DFT results

compound & symmetry & system & theory & remark & result & experiment \\
\hline
reaction W(CH3)* → W* + CH3* on Si-terminated tetragonal WSi2(112) precovered with 4.8 CH per nm² & - & slab cell with a surface area of 1.24 nm² & harmonic transition-state theory on optB88-vdW//rev-vdW-DF2 & the same calculation in rev-vdW-DF2 missed its lab check on clean surfaces' barriers; the surface itself rearranges; only an estimate, as no saddle converged & log10 of the rate constant of the forward reaction in s⁻¹ at 200 °C -2.8; log10 of the rate constant of the forward reaction in s⁻¹ at 300 °C -0.3; log10 of the rate constant of the forward reaction in s⁻¹ at 400 °C 1.5 & - \\
the reaction CH3OH* → CH3O* + H* on Mo(321) precovered with 3.6 N(CH3)2 per nm² & - & 1.11 nm² cell & RPBE//rev-vdW-DF2 & the reactant is unbound in this method, so this means little & Ea from the adsorbed reactant 0.32 eV & - \\
θ-Al2O3 & C2/m & N migration by the interstitial mechanism, path: the lowest for long-range travel along one line, charge -3 & HSE06 & a rival form or path lies close; not checked against measurements & pressure derivative of the migration barrier, dE_m/dP -4.5 Å³; ∂Em/∂ε_biax in the (001) plane, tensile strain positive 118 meV/%; strain coefficient of the migration energy under uniaxial tension along [100] 147 meV/% & - \\
interface model of orthorhombic Hf₀.₅Zr₀.₅O₂(100) on a-SiO₂ & - & Hf atom (bonded to 6 O at 1.93 to 2.57 Å; 4.6 Å from the defect's centre; 1.4 Å into the orthorhombic Hf0.5Zr0.5O2 from the interface) at an O vacancy with added H (charge +3; 1.4 Å into the amorphous SiO2 from the interface) in a stack & HSE06 ΔSCF & atoms' shifts narrowly missed their lab check; one small model of the interface; the alloy is an ordered stand-in; includes a wider rearrangement of the stack; atoms move off their sites; the passivant doesn't stay bonded at the defect; the frozen core made Hf's shifts 21% too large in test molecules & Hf 4f BE shift with respect to the mean line of pristine o-Hf₀.₅Zr₀.₅O₂ 0.38 eV & - \\
the gas-phase dissociative ionization e⁻ + Ir(iPr-amd)(C2H4) → Ir(C2H4)⁺ + iPr-amd + 2 e⁻ & - & iPr-amd: N,N'-diisopropylacetamidinato & r2SCAN-D4//ωB97X-D3(BJ) & not checked against measurements & thermodynamic threshold (T = 0 K) 11.26 eV & - \\
Ni & Fm3̄m, No. 225 & (132) surface, miscut from (111), without reconstruction & RPBE on rescaled PBEsol geometries & not checked against measurements & E_vac − EF 4.4 eV & Ni (Fm-3m): work function = 4.9 eV (approximate value, surface cleanliness uncertain) \\
the aqueous cleavage of the Sn-O bond of Sn(OH)3-OIn(OH)2(H2O) (a cluster model of an oxide of In, Ga, Zn or Sn, such as IGZO or ITO) by HF with H3O⁺ & - & 3 further explicit waters, etchant at 1 mol/L, its parts already together, a path on which the metal first binds the new group & ωB97M-V/SMD//B3LYP-D4 & this method missed its lab check; includes the metal's uptake of water; the metal may hold too few waters; forms with a further bridge, which can be much lower, were left out & first-intermediate electronic energy (after the metal binds a new group other than water, before bond cleavage) referenced to the reactants at infinite separation -270.0 kJ/mol; electronic energy of the second transition state (2 hydrogen transfers) with respect to the isolated reactants -208.5 kJ/mol; electronic energy, with respect to the isolated reactants, of the second intermediate with the bond unbroken and a new group other than H2O bound to the metal centre -223.2 kJ/mol; electronic energy of TS3 (Sn-O bond cleavage) relative to the separated reactants -216.1 kJ/mol & - \\
the reaction CHCCHCC* → CCCHCC* + H* on Al/Co-terminated CoAl(110) precovered with 4.4 O per nm² & - & 0.91 nm² cell & r2SCAN+rVV10//rev-vdW-DF2 & the same calculation in rev-vdW-DF2 missed its lab check on clean surfaces' barriers; the layer rearranges into a lower form than its reference; the energy of spin polarization is rev-vdW-DF2's; counts from the reactant's rearranged layer; the slab's lower magnetic state isn't used & ETS − E(separately adsorbed products) 1.12 eV & - \\
the aqueous cleavage of the Si-Si bond of SiF3-SiH2CH3 (a cluster model of carbon-doped silicon) by F⁻ & - & 3 further explicit waters, etchant at 1 mol/L, associative path & ωB97M-V/C-PCM//B3LYP-D4 & this method missed its lab check; no saddle was found, so a constrained structure stands in for it & ΔG of TS1 for Si-F bond formation at 25 °C with respect to the separate reactants 35.8 kJ/mol & - \\
perovskite BaZrO₃ with 1 Mg and 2 Nb both substituting for Zr per 8 formula units & - & most stable ordering found, relaxed to zero stress, space group P4/m, pc axes ordered a ≤ b ≤ c, single domain at 0 K, clamped lattice & r2SCAN+rVV10 with PBEsol's Born charges and ε∞ & not checked against measurements; its symmetry isn't settled & εr along a between E = −1 and +1 MV/cm 62.3; induced polarization P_ind (1 MV/cm, E ∥ a) 5.43 μC/cm2; energy storage density at 1 MV/cm along the a axis 2.68 J/cm³ & - \\
amorphous Ga2O3 & - & Ga atom (bonded to 4 O at 1.85 to 1.91 Å), defect-free, quenched sample 8 & r2SCAN with semicore states & such values missed their lab check; a learned potential made the glass & C_Q(⁷¹Ga) 22.4 MHz & - \\
OH-terminated α-cristobalite SiO₂(101) bearing 4.9 single Si–OH groups per square nanometer & - & C atom (in a molecule with no bond to the surface; bonded to H, 2 C and Hf; one of 8 alike) of intact adsorbed Hf(MeCp)2Me(OMe), adsorbate coverage of 0.61 per nm² & r2SCAN ΔSCF on r2SCAN+rVV10 geometries & not checked against measurements & core-level C 1s binding-energy shift (relative to C bonded to H, 2 C and Hf in gaseous Hf(MeCp)2Me(OMe), a mean over 8 such atoms) 0.18 eV; initial-state part of the C 1s shift (relative to C bonded to H, 2 C and Hf in gaseous Hf(MeCp)2Me(OMe), a mean over 8 such atoms) 0.66 eV; final-state (screening) part of the C 1s shift (relative to C bonded to H, 2 C and Hf in gaseous Hf(MeCp)2Me(OMe), a mean over 8 such atoms) -0.48 eV & - \\